Calculated properties

We ran HSE06 on Sn3Ba (P6_3/mmc) (r2SCAN structure) and found that its a-axis ρ₀λ figure of merit in the constant-mean-free-path approximation is 49.6 ×10⁻¹⁶ Ω m², its ρ₀λ product along c (constant mean free path approximation) is 8.58 ×10⁻¹⁶ Ω m² and its resistivity × mean free path (constant MFP, based on direction-averaged conductivity) is 19.1 ×10⁻¹⁶ Ω m².
We ran PBEsol on Mo3Te4 (R-3) (r2SCAN structure) and found that its a-axis ρ₀λ figure of merit in the constant-mean-free-path approximation is 78.6 ×10⁻¹⁶ Ω m², its ρ₀λ product along c (constant mean free path approximation) is 140 ×10⁻¹⁶ Ω m² and its resistivity × mean free path (constant MFP, based on direction-averaged conductivity) is 92.1 ×10⁻¹⁶ Ω m².
We ran HSE06 on Li3Zn2Sn4 (P63/mmc) (r2SCAN structure) and found that its a-axis ρ₀λ figure of merit in the constant-mean-free-path approximation is 27.2 ×10⁻¹⁶ Ω m², its ρ₀λ product along c (constant mean free path approximation) is 50.8 ×10⁻¹⁶ Ω m² and its resistivity × mean free path (constant MFP, based on direction-averaged conductivity) is 32.1 ×10⁻¹⁶ Ω m².
When L12 Ru3Nb (Pm-3m) (r2SCAN structure) is calculated with HSE06, the ρ₀λ figure of merit in the constant-mean-free-path approximation is 4.91 ×10⁻¹⁶ Ω m².
We ran LAK on silver orthoborate (R32) (r2SCAN structure) (remark: its Fermi surface is small, so slight doping could change this greatly; the lattice has imaginary phonons at 295 K in one or more functionals) and found that its a-axis ρ₀λ figure of merit in the constant-mean-free-path approximation is 172 ×10⁻¹⁶ Ω m², its ρ₀λ product along c (constant mean free path approximation) is 160 ×10⁻¹⁶ Ω m² and its resistivity × mean free path (constant MFP, based on direction-averaged conductivity) is 168 ×10⁻¹⁶ Ω m².
When ScNiAl2 (Cmcm) is calculated with PBEsol (remark: not checked against measurements), the a-axis ρ₀λ figure of merit in the constant-mean-free-path approximation is 11.5 ×10⁻¹⁶ Ω m², the b-axis ρ₀λ figure of merit in the constant-mean-free-path approximation is 16.1 ×10⁻¹⁶ Ω m², the ρ₀λ product along c (constant mean free path approximation) is 23.9 ×10⁻¹⁶ Ω m² and the ρλ averaged over directions at constant λ is 15.7 ×10⁻¹⁶ Ω m².
We ran LAK on Sn3Au3K (Pmmn) (r2SCAN structure, axes a < b < c) and found that its a-axis ρ₀λ figure of merit in the constant-mean-free-path approximation is 17.5 ×10⁻¹⁶ Ω m², its b-axis ρ₀λ figure of merit in the constant-mean-free-path approximation is 26.9 ×10⁻¹⁶ Ω m², its ρ₀λ product along c (constant mean free path approximation) is 19.6 ×10⁻¹⁶ Ω m² and its resistivity × mean free path (constant MFP, based on direction-averaged conductivity) is 20.6 ×10⁻¹⁶ Ω m².
We ran r2SCAN on IrYGe (Pnma) (r2SCAN structure, axes b < a < c) and found that its a-axis ρ₀λ figure of merit in the constant-mean-free-path approximation is 39.4 ×10⁻¹⁶ Ω m², its b-axis ρ₀λ figure of merit in the constant-mean-free-path approximation is 22.9 ×10⁻¹⁶ Ω m², its ρ₀λ product along c (constant mean free path approximation) is 30.6 ×10⁻¹⁶ Ω m² and its resistivity × mean free path (constant MFP, based on direction-averaged conductivity) is 29.5 ×10⁻¹⁶ Ω m².
We ran LAK on hexagonal dinickel phosphide (r2SCAN structure) and found that its a-axis ρ₀λ figure of merit in the constant-mean-free-path approximation is 12.3 ×10⁻¹⁶ Ω m², its ρ₀λ product along c (constant mean free path approximation) is 14.7 ×10⁻¹⁶ Ω m² and its resistivity × mean free path (constant MFP, based on direction-averaged conductivity) is 13.0 ×10⁻¹⁶ Ω m².
We ran r2SCAN + spin-orbit coupling on Ir6Sn5B2 (P-62m) (r2SCAN structure) and found that its a-axis ρ₀λ figure of merit in the constant-mean-free-path approximation is 41.2 ×10⁻¹⁶ Ω m², its ρ₀λ product along c (constant mean free path approximation) is 21.7 ×10⁻¹⁶ Ω m² and its resistivity × mean free path (constant MFP, based on direction-averaged conductivity) is 31.7 ×10⁻¹⁶ Ω m².
We ran r2SCAN on Ba2N (R-3m) (r2SCAN structure) (remark: without dispersion, so weakly bound layers or chains may lie too far apart) and found that its a-axis ρ₀λ figure of merit in the constant-mean-free-path approximation is 27.6 ×10⁻¹⁶ Ω m², its ρ₀λ product along c (constant mean free path approximation) is 229 ×10⁻¹⁶ Ω m² and its resistivity × mean free path (constant MFP, based on direction-averaged conductivity) is 39.1 ×10⁻¹⁶ Ω m².
We ran r2SCAN + spin-orbit coupling on Sn6NiLu2 (Cmmm) (r2SCAN structure, axes a < c < b) and found that its a-axis ρ₀λ figure of merit in the constant-mean-free-path approximation is 13.5 ×10⁻¹⁶ Ω m², its b-axis ρ₀λ figure of merit in the constant-mean-free-path approximation is 42.6 ×10⁻¹⁶ Ω m², its ρ₀λ product along c (constant mean free path approximation) is 16.9 ×10⁻¹⁶ Ω m² and its resistivity × mean free path (constant MFP, based on direction-averaged conductivity) is 19.2 ×10⁻¹⁶ Ω m².
We ran HSE06 on CsCl-type LaIn (Pm-3m) (r2SCAN structure) (remark: the lattice has imaginary phonons at 295 K in one or more functionals) and found that its ρ₀λ figure of merit in the constant-mean-free-path approximation is 35.1 ×10⁻¹⁶ Ω m².
We ran r2SCAN + spin-orbit coupling on Ir7La2 (R-3m) (r2SCAN structure) and found that its a-axis ρ₀λ figure of merit in the constant-mean-free-path approximation is 18.4 ×10⁻¹⁶ Ω m², its ρ₀λ product along c (constant mean free path approximation) is 30.8 ×10⁻¹⁶ Ω m² and its resistivity × mean free path (constant MFP, based on direction-averaged conductivity) is 21.3 ×10⁻¹⁶ Ω m².
When Heusler GaZrNi2 (Fm-3m) (r2SCAN structure) is calculated with HSE06 (remark: the lattice has imaginary phonons at 295 K in one or more functionals), the ρ₀λ figure of merit in the constant-mean-free-path approximation is 10.9 ×10⁻¹⁶ Ω m².
We ran PBEsol on V2H (I41/amd) (r2SCAN structure) and found that its a-axis ρ₀λ figure of merit in the constant-mean-free-path approximation is 6.63 ×10⁻¹⁶ Ω m², its ρ₀λ product along c (constant mean free path approximation) is 10.8 ×10⁻¹⁶ Ω m² and its resistivity × mean free path (constant MFP, based on direction-averaged conductivity) is 7.61 ×10⁻¹⁶ Ω m².
We ran r2SCAN on theta-copper dialuminide (r2SCAN structure) and found that its a-axis ρ₀λ figure of merit in the constant-mean-free-path approximation is 8.42 ×10⁻¹⁶ Ω m², its ρ₀λ product along c (constant mean free path approximation) is 6.86 ×10⁻¹⁶ Ω m² and its resistivity × mean free path (constant MFP, based on direction-averaged conductivity) is 7.82 ×10⁻¹⁶ Ω m².
We ran LAK on Pt2MgCa2 (Immm) (r2SCAN structure, axes a < b < c) and found that its a-axis ρ₀λ figure of merit in the constant-mean-free-path approximation is 13.0 ×10⁻¹⁶ Ω m², its b-axis ρ₀λ figure of merit in the constant-mean-free-path approximation is 13.0 ×10⁻¹⁶ Ω m², its ρ₀λ product along c (constant mean free path approximation) is 20.0 ×10⁻¹⁶ Ω m² and its resistivity × mean free path (constant MFP, based on direction-averaged conductivity) is 14.7 ×10⁻¹⁶ Ω m².
When Pt3Hf2 (I4/mmm) (r2SCAN structure) is calculated with r2SCAN + spin-orbit coupling (remark: the lattice has imaginary phonons at 295 K in one or more functionals), the a-axis ρ₀λ figure of merit in the constant-mean-free-path approximation is 11.6 ×10⁻¹⁶ Ω m², the ρ₀λ product along c (constant mean free path approximation) is 21.3 ×10⁻¹⁶ Ω m² and the resistivity × mean free path (constant MFP, based on direction-averaged conductivity) is 13.6 ×10⁻¹⁶ Ω m².
We ran r2SCAN + spin-orbit coupling on BiNb3 (Pm-3n) (r2SCAN structure) and found that its ρ₀λ figure of merit in the constant-mean-free-path approximation is 38.2 ×10⁻¹⁶ Ω m².
We ran LAK on FeB-type hafnium monosilicide (Pnma) (remark: not checked against measurements) and found that its a-axis ρ₀λ figure of merit in the constant-mean-free-path approximation is 32.9 ×10⁻¹⁶ Ω m², its b-axis ρ₀λ figure of merit in the constant-mean-free-path approximation is 28.9 ×10⁻¹⁶ Ω m², its ρ₀λ product along c (constant mean free path approximation) is 35.1 ×10⁻¹⁶ Ω m² and its ρλ averaged over directions at constant λ is 32.1 ×10⁻¹⁶ Ω m².
When Heusler ZnNi2Ge (r2SCAN structure) is calculated with HSE06, the ρ₀λ figure of merit in the constant-mean-free-path approximation is 7.18 ×10⁻¹⁶ Ω m².
We ran r2SCAN on Sn4IrLi (I4/mcm) (r2SCAN structure) and found that its a-axis ρ₀λ figure of merit in the constant-mean-free-path approximation is 69.6 ×10⁻¹⁶ Ω m², its ρ₀λ product along c (constant mean free path approximation) is 21.7 ×10⁻¹⁶ Ω m² and its resistivity × mean free path (constant MFP, based on direction-averaged conductivity) is 40.1 ×10⁻¹⁶ Ω m².
When CaPt5 (P6/mmm) is calculated with RPBE (remark: not checked against measurements), the a-axis ρ₀λ figure of merit in the constant-mean-free-path approximation is 14.5 ×10⁻¹⁶ Ω m², the ρ₀λ product along c (constant mean free path approximation) is 8.67 ×10⁻¹⁶ Ω m² and the ρλ averaged over directions at constant λ is 11.9 ×10⁻¹⁶ Ω m².
We ran LAK on Mn5Si3-type pentatitanium trisilicide (r2SCAN structure) and found that its a-axis ρ₀λ figure of merit in the constant-mean-free-path approximation is 27.2 ×10⁻¹⁶ Ω m², its ρ₀λ product along c (constant mean free path approximation) is 16.0 ×10⁻¹⁶ Ω m² and its resistivity × mean free path (constant MFP, based on direction-averaged conductivity) is 22.1 ×10⁻¹⁶ Ω m².
We ran TASK on Cu2LiGe (Fm-3m) (remark: not checked against measurements) and found that its ρ₀λ figure of merit in the constant-mean-free-path approximation is 9.38 ×10⁻¹⁶ Ω m².
When Ca2Pd3Sb4 (I4/mmm) (r2SCAN structure) is calculated with LAK, the a-axis ρ₀λ figure of merit in the constant-mean-free-path approximation is 14.3 ×10⁻¹⁶ Ω m², the ρ₀λ product along c (constant mean free path approximation) is 101 ×10⁻¹⁶ Ω m² and the resistivity × mean free path (constant MFP, based on direction-averaged conductivity) is 20.0 ×10⁻¹⁶ Ω m².
We ran LAK on hexagonal nickel nitride (r2SCAN structure) and found that its a-axis ρ₀λ figure of merit in the constant-mean-free-path approximation is 19.9 ×10⁻¹⁶ Ω m², its ρ₀λ product along c (constant mean free path approximation) is 9.80 ×10⁻¹⁶ Ω m² and its resistivity × mean free path (constant MFP, based on direction-averaged conductivity) is 14.8 ×10⁻¹⁶ Ω m².
We ran r2SCAN on YNiGa4 (Cmcm) (r2SCAN structure, axes a < c < b) and found that its a-axis ρ₀λ figure of merit in the constant-mean-free-path approximation is 13.1 ×10⁻¹⁶ Ω m², its b-axis ρ₀λ figure of merit in the constant-mean-free-path approximation is 25.1 ×10⁻¹⁶ Ω m², its ρ₀λ product along c (constant mean free path approximation) is 14.2 ×10⁻¹⁶ Ω m² and its resistivity × mean free path (constant MFP, based on direction-averaged conductivity) is 16.0 ×10⁻¹⁶ Ω m².
When In8IrLa2 (P4/mmm) (r2SCAN structure) is calculated with r2SCAN, the a-axis ρ₀λ figure of merit in the constant-mean-free-path approximation is 14.4 ×10⁻¹⁶ Ω m², the ρ₀λ product along c (constant mean free path approximation) is 35.7 ×10⁻¹⁶ Ω m² and the resistivity × mean free path (constant MFP, based on direction-averaged conductivity) is 18.0 ×10⁻¹⁶ Ω m².
When La2Rh7 (R-3m) (r2SCAN structure) is calculated with LAK, the a-axis ρ₀λ figure of merit in the constant-mean-free-path approximation is 11.1 ×10⁻¹⁶ Ω m², the ρ₀λ product along c (constant mean free path approximation) is 22.0 ×10⁻¹⁶ Ω m² and the resistivity × mean free path (constant MFP, based on direction-averaged conductivity) is 13.3 ×10⁻¹⁶ Ω m².
When RhYB4 (Pbam) (r2SCAN structure, axes c < a < b) is calculated with r2SCAN, the a-axis ρ₀λ figure of merit in the constant-mean-free-path approximation is 23.7 ×10⁻¹⁶ Ω m², the b-axis ρ₀λ figure of merit in the constant-mean-free-path approximation is 20.4 ×10⁻¹⁶ Ω m², the ρ₀λ product along c (constant mean free path approximation) is 36.9 ×10⁻¹⁶ Ω m² and the resistivity × mean free path (constant MFP, based on direction-averaged conductivity) is 25.3 ×10⁻¹⁶ Ω m².